Computed values

At the DFT (PBEsol) level, BaCaZn2Ge2 in Imm2, No. 44 shows a longitudinal speed of sound in a polycrystal of 4.196 km/s, a transverse speed of sound in a polycrystal of 2.453 km/s and an elastic Debye temperature of 280.3 K.
At the r²SCAN-L level, VGe in P213, No. 198 shows a calculated band gap of 0.00 eV.
According to DFT (PBEsol), Cs2SrPb2Se4 in C2/m, No. 12 (biaxially strained by -0.5% in the (001) plane) (remark: without LO-TO splitting) has a highest zone-center phonon of 176 cm⁻¹.
At the MACE-MPA-0 (machine-learned potential) level, n = 3 Ruddlesden-Popper Ba4Pb3O10 shows a volume of 17.3 Å³ per atom.
At the r2SCAN meta-GGA level, Ta2AgPd3 in Pm shows a density of states within about 0.4 eV of the Fermi level of 0.626 states/eV per atom, a shear modulus (Hill average) of 69.31 GPa, a Young's modulus (Hill average) of 186.9 GPa, a highest zone-centre vibration of the computed cell of 199.7 cm⁻¹, a Poisson's ratio (Hill average) of 0.348 and a longitudinal speed of sound in a polycrystal of 4.662 km/s.
At the DFT-LDA level, Pb4CdSTe4 in R-3m, No. 166 (under uniaxial strain of +2% in the [1-100] direction) shows an energy relative to the unstrained cell of 1.958 meV/atom and a uniaxial stress, positive in tension of 1.059 GPa.
At the r2SCAN meta-GGA level, Ca5B3O9F in Cm, No. 8 (under 6 GPa) (remark: without LO-TO splitting) shows a highest zone-center phonon of 1385 cm⁻¹.
At the MACE-MPA-0 (machine-learned potential) level, NiGaP in F-43m, No. 216 shows a formation energy of -0.31 eV per atom.
According to HSE06 hybrid DFT, HfIrAl in F-43m, No. 216 has a density of states within about 0.2 eV of the Fermi level of 1.462 states/eV per atom and a mean Fermi velocity of 2.629 10⁵ m/s.
At the HSE06 hybrid DFT level, InAl6Sb3As4 in C2/m, No. 12 shows a formation energy of -0.13 eV per atom.
According to SevenNet-0 (machine-learned potential), Mg2Ni3As in R-3m, No. 166 has a volume of 13.8 Å³ per atom.
According to AM05, Sr2HgO2Cl2 in C2/m, No. 12 (biaxially strained by -0.5% in the (001) plane) has a calculated smallest direct gap of 3.852 eV.
According to r2SCAN meta-GGA, LiGaSiSe4 in I-4, No. 82 has a volume of 24.9 Å³ per atom.
At the r2SCAN meta-GGA level, RbAgO2 in C2/c, No. 15 shows a volume of 21.9 Å³ per atom.
At the MS2 level, Mg2NiPd in Fm-3m (on the lattice of Mg2NiCu) shows a magnetic moment of 0.10 μB per atom.
At the TPSS level, TaTiNb4Si4 in P4/m, No. 83 shows a density of states within about 0.2 eV of the Fermi level of 0.546 states/eV per atom.
According to SevenNet-0 (machine-learned potential), KInO2 in P-3m1 has a lowest optical phonon at the zone centre (negative if imaginary) of 73.99 cm⁻¹.
At the CHGNet 0.3.0 (machine-learned potential) level, ordered Ta2.5Nb0.5C2 in P4/m, No. 83 shows a lowest optical phonon at the zone centre (negative if imaginary) of 33.81 cm⁻¹.
According to DFT (PBEsol), La4CuIn in P4/mmm, No. 123 has a bulk modulus of 25 GPa.
At the revTPSS level, SrPd4Ag in F-43m, No. 216 shows a volume of 18.0 Å³ per atom.
At the DFT (PBEsol) level, HfMoZn4 in F-43m, No. 216 shows a Drude plasma energy (mean over directions) of 2.441 eV, a resistivity times mean free path, ρλ (mean over directions) of 25.87 10⁻¹⁶ Ω m², a Poisson's ratio (Hill average) of 0.254, a longitudinal speed of sound in a polycrystal of 5.210 km/s, a transverse speed of sound in a polycrystal of 2.994 km/s and an elastic Debye temperature of 406.2 K.
At the r2SCAN meta-GGA level, RbAcSe2 in P63/mmc (on the lattice of RbAcTe2) shows a mean distance to the nearest neighbour of 3.403 Å and a mean distance from the Se site to its 6 nearest neighbours of 3.563 Å.
At the r²SCAN+D3(BJ) level, InGaTe3 in Cmc21, No. 36 shows a lowest optical phonon at the zone centre (negative if imaginary) of 24.29 cm⁻¹.
According to MACE-MPA-0 (machine-learned potential), LaYBi2 in R-3m, No. 166 (+1% biaxial (10-10) strain at constant perpendicular cell length) has a lowest optical phonon at the zone centre (negative if imaginary) of 76.12 cm⁻¹.